Formula & Space group & Theory & Remark & Energy relative to the Pnma structure [meV/atom] \\
\hline
calcium fluoride (CaF2) & Pmc2_1 & r2SCAN & doubtful: it includes the strain energy of another functional's geometry & 167.9 \\